{"formula": "zinc oxide (ZnO)", "case": "F substitutional on O paired with a Cu substitutional on Zn, charge +1, spin 1/2, about Cs symmetry, nucleus: Zn with 4 O at 1.96 to 1.97 Å, 3.32 Å from the atom with the most spin, mean of 2 alike", "xc": "DD-PBE0 on HSE06 geometries", "⁶⁷Zn quadrupolar coupling constant CQ [MHz]": 3.42, "local spin population from Voronoi analysis [electrons]": 0.000}